Computed values

Formula, Space group, System, Theory, Remark, Result
Co2Cu2Al, I4/mmm, "(001) surface, 7.1 Å film", DFT (LDA), -, surface energy 2.15 J/m2
tantalum ditelluride, -, "Nb(Ta) in a sheet, substitution level 1/12", DFT-r2SCAN, "doubtful: the cells may differ in a second way, such as a distortion that only some of them made, so their differences needn't come from the stated change", substitution energy -0.66 eV
Ni3Te2Se4, "C2/m, monoclinic", "(110) slab, 3.6 Å slab", DFT-r2SCAN, -, mean distance to the nearest neighbour 2.311 Å; distance between the film's outermost nuclei 2.525 Å; shortest distance between two atoms 2.243 Å
CaMgAu2, "R-3m, rhombohedral", "(10-10) slab, 9.4 Å slab", r²SCAN+SOC, doubtful: it includes the strain energy of another functional's geometry, surface energy 0.91 J/m2
Y5Ge3, "Fmmm, orthorhombic", "In(Ge) (9-fold site), substitution level 1/12", HSE12s, -, density of states within about 0.4 eV of the Fermi level 0.739 states/eV per atom
lanthanum tantalate, "I41/a, tetragonal", "(001) slab, 5.7 Å slab", N12-SX, -, electron affinity 1.50 eV
SnGe4C, "I-4m2, tetragonal", -, PET-OMAD-S (machine-learned potential), doubtful: the cell is unstable against strain in DFT, shear modulus (Hill average) 31.30 GPa; Young's modulus (Hill average) 82.90 GPa; elastic constant C11 117.6 GPa; elastic constant C12 55.62 GPa; elastic constant C13 60.63 GPa; elastic constant C33 118.5 GPa
LiLaC2N4, "P21/m, monoclinic", "Cd(Li), substitution level 1/4", DFT-HSE06, -, theoretical widest gap near the Fermi level 3.131 eV; theoretical gap between filled and empty levels 0.000 eV